Computed values

(110) surface of germanium with every outermost atom terminated by a single hydrogen atom, etch step (*Ge)(*GeH)2GeH → the surface without it + GeH2(g) (GeH2 leaving, with its neighbour's H), in-plane cell area of 1.36 nm² by r2SCAN+rVV10 (remark: its k-points omit Γ, so the gap may be too wide; the saddle covers only part of the step) -> theoretical thin-slab energy gap at the reaction saddle point, taking surface states into account 0.73 eV
α-quartz SiO₂(10-10) at 7.6 vicinal silanol groups/nm², etch step (*O)3Si(OH) + H2O(g) → (*O)2Si(OH)2 + *OH (H2O breaking the Si-O back bond), in-plane cell area of 1.31 nm² by HSE06-D3(BJ)//r2SCAN+rVV10 -> theoretical pre-reaction bandgap of the thin slab with surface states 7.54 eV, highest occupied level of the slab relative to the vacuum level before reaction -9.41 eV, lowest unoccupied level of the slab relative to the vacuum level before reaction -1.87 eV, theoretical thin-slab energy gap at the reaction saddle point, taking surface states into account 7.23 eV, theoretical electronic band gap of the product-adsorbed thin slab, with surface states included 7.49 eV